{"formula": "monoclinic HfO2", "sg": "P21/c", "case": "vacancy of Hf, charge +1, spin 1/2, about C1 symmetry, nucleus: O with 2 O at 1.41 to 1.43 Å and 1 Hf at 2.68 Å, part of the defect, 3.16 Å from the atom with the most spin", "xc": "DD-PBE0 on HSE06 geometries", "remark": "a lower, rearranged state exists; the state is in doubt", "isotropic hyperfine parameter a for ¹⁷O [MHz]": -2.58, "b(¹⁷O) in A∥ = a + 2b [MHz]": -0.48, "C_Q(¹⁷O) [MHz]": 21.9, "N↑ − N↓ in the atom's Voronoi cell [electrons]": 0.003}